Computed values

K3NaSiCN4 [Cm] by PET-OMat-S (machine-learned potential) (remark: doubtful: the cell and its end members may not have kept one structure) => energy of mixing from K4SiCN4 and Na4SiCN4 in the C2/m structure 17.21 meV/atom